the aqueous cleavage of the Si-O bond of Si(OSiH3)(OH)2-OSiH3 (a cluster model of SiO2) by H3PO4, 1 further explicit water, etchant at 1 mol/L, associative path / ωB97M-V/SMD//B3LYP-D4 (remark: this method missed its lab check) / Gibbs free energy of activation ΔG‡ at 25 °C for the greatest climb from the reactants or any previously reached minimum 82.0 kJ/mol / log10 of the per-bond transition state theory rate in s⁻¹ at 25 °C in 1 M etchant -1.6 / dilute-limit log k at 25 °C (k = second-order Eyring rate constant per bond in M⁻¹ s⁻¹) -1.6